Compound & Symmetry & System & Theory & Defect formation energy [eV] \\
\hline
Li$_2$SrAsH & Cmcm & neutral hydrogen-site vacancy, pure-element reservoirs, 40-atom supercell & r²SCAN & 1.2 \\